Formula	Symmetry	Theory	Result
In2Ga8Al	No. 123	r²SCAN	colour parameter L* 93; CIELAB a* 0.00; b* -2; metric chroma C*ab 2
AcVOSe2	C2/m	r²SCAN	saturation magnetization 0.23 T; electron spin polarisation at εF 68 %